We ran r2SCAN+rVV10 on a neutral Sc atom on Al's site in clean AlN(11-20) (1.07 nm² cell) (remark: its k-points omit Γ, so the gap may be too wide) and found that its highest occupied level of the slab (with Sc in the fifth atomic layer, relative to vacuum) is -6.10 eV and its lowest unoccupied level of the slab (with Sc in the fifth atomic layer, relative to vacuum) is -2.06 eV.

When the dissociation of AlH(CH₃)₂* into AlH(CH₃)* and CH₃* on the Al-terminated RuAl(100) slab precovered by PF₃ at 1.9 per nm² (cell cross-section 1.07 nm^2) is calculated with RPBE//rev-vdW-DF2 (remark: this method puts whole depositions too far uphill; it may split as it lands), the reaction energy with each species adsorbed separately is 0.30 eV.

We ran RPBE//r2SCAN+rVV10 on the reaction Ga(C2H5)3(g) → Ga(C2H5)2* + C2H5* (dissociative adsorption) at the two atoms of one dimer (bare As and bare As) on clean AlAs(001)-c(4×4)β (the dimer is the middle one of its block, 1.28 nm² cell) (remark: not checked against measurements) and found that its adsorption energy of the reactant before it reacts (negative values mean binding) is 0.38 eV and its E_rxn at the most stable site found (product vs. separated reactants) is 0.07 eV.

When an O vacancy with added H near the interface of orthorhombic Hf0.5Zr0.5O2(100) on amorphous SiO2 (3.0 Å into the orthorhombic Hf0.5Zr0.5O2 from interface 1) is calculated with HSE06 (remark: one site in one model; the passivant doesn't stay bonded at the defect), the total spin moment in charge state +2 is 1 Bohr magnetons, the nearest-neighbour distance of the H atom (H–O), q = +2 is 0.969 Å, the IAO charge on the hydrogen atom (q = +2) is 0.33 e and the max. Hirshfeld spin per atom (Hf, q = +2) is 0.28 Bohr magnetons.